hexagonal Ca2CuZn2P3 (space group P63/mmc, no. 194); r²SCAN; compression modulus 77 GPa
Sc3NbBe4Si4 (space group P-3m1); r²SCAN; compression modulus 119 GPa
orthorhombic LiSrAl2 (space group Cmcm, no. 63); r2SCAN+rVV10; compression modulus 35 GPa
NO2F (space group Cmcm); r2SCAN+rVV10; compression modulus 10 GPa
rhombohedral BaPbHf2(BO3)4 (space group R-3, no. 148); r²SCAN; compression modulus 108 GPa
rhombohedral LiAuGe2Cl6 (space group R-3, no. 148); r²SCAN; compression modulus 12 GPa
triclinic TiV2O7 (space group P1, no. 1); r2SCAN+U; compression modulus 129 GPa
MgAgAu14 (space group P4/mmm); r2SCAN+rVV10; compression modulus 156 GPa
LiCu2TaS4 (space group P-42m); r²SCAN; compression modulus 26 GPa
tetragonal LiAlO2 (space group P-4m2, no. 115); r²SCAN; compression modulus 118 GPa
tetragonal MgHg2CdTe4 (space group I-42m, no. 121); r2SCAN+rVV10; compression modulus 42 GPa
YTa6O12 (space group Imm2); r²SCAN; compression modulus 202 GPa